{"compound": "insertion channel of the AlF + ClH₂Si-F reaction", "method": "MP2 (Psi4)", "insertion barrier [kJ/mol]": 85.52}
{"compound": "the insertion of AlI into H3Si-Cl", "method": "CCSD(T) at the basis limit", "insertion barrier [kJ/mol]": 68.25, "reaction energy [kJ/mol]": -138.01}
{"compound": "H₃CH₂Si–NH₂ bond insertion by BF", "method": "ωB97M-V (PySCF, def2-TZVPD, basis: def2-QZVPPD)", "insertion barrier [kJ/mol]": 20.97}
{"compound": "H₃C–SiH₃ bond insertion by AlF", "method": "CCSD(T) (Psi4, basis: cc-pV(T+d)Z)", "insertion barrier [kJ/mol]": 192.68}
{"compound": "H₃Si–SiH₃ bond insertion by BCl", "method": "CCSD(T) (Psi4, basis: cc-pV(T+d)Z)", "insertion barrier [kJ/mol]": 70.73}
{"compound": "H₃Si–SiHCl₂ bond insertion by BF", "method": "CCSD(T) at the basis limit", "insertion barrier [kJ/mol]": 90.91, "reaction energy [kJ/mol]": -140.31}
{"compound": "H₃Si–SiH₃ bond insertion by Si(SiH₃)₂", "method": "CCSD(T) at the basis limit", "insertion barrier [kJ/mol]": 0.62, "reaction energy [kJ/mol]": -244.87, "singlet-triplet gap of the attacker [kJ/mol]": 46.36}
{"compound": "H₃Si–SiH₂CH₃ bond insertion by BCl", "method": "CCSD(T) at the basis limit", "insertion barrier [kJ/mol]": 55.26, "reaction energy [kJ/mol]": -214.35}
{"compound": "the insertion of GeH2 into H3Si-F", "method": "CCSD(T) at the basis limit", "insertion barrier [kJ/mol]": 51.84, "reaction energy [kJ/mol]": -81.97}
{"compound": "H₃Si–OH bond insertion by AlBr", "method": "ωB97M-V (PySCF)", "insertion barrier [kJ/mol]": 47.05}
{"compound": "H₃Si–OH bond insertion by SiF₂", "method": "CCSD(T) (PySCF, basis: cc-pV(T+d)Z, threshold: 3e-05)", "insertion barrier [kJ/mol]": 31.19}
{"compound": "H₃Si–GeH₃ bond insertion by SiH₂", "method": "CCSD(T) (PySCF, basis: cc-pV(T+d)Z)", "insertion barrier [kJ/mol]": 17.26}
{"compound": "H₃Si–SnH₃ bond insertion by BF", "method": "ωB97M-V (PySCF)", "insertion barrier [kJ/mol]": 99.43}
{"compound": "insertion channel of the BF + H₃Si-Cl reaction", "method": "CCSD(T) at the basis limit", "insertion barrier [kJ/mol]": 59.07, "reaction energy [kJ/mol]": -172.53}
{"compound": "H₃Si–SnH₃ bond insertion by SiHCl", "method": "ωB97M-V (PySCF, def2-TZVPD)", "insertion barrier [kJ/mol]": 5.57}
{"compound": "H₃Si–PH₂ bond insertion by SiH(SiH₃)", "method": "MP2 (PySCF, basis: jun-cc-pV(Q+d)Z)", "insertion barrier [kJ/mol]": -53.03}